First-principles data

| Compound | Space group | Case | Functional | Strain energy per atom [meV atom⁻¹] | Average in-plane normal stress (+ tensile, − compressive) [GPa] |
|---|---|---|---|---|---|
| Zn3GeO4 | No. 160 | ε_biax = +1% in the (0001) plane, all other strains zero | rev-vdW-DF2 | 1.818 | 2.573 |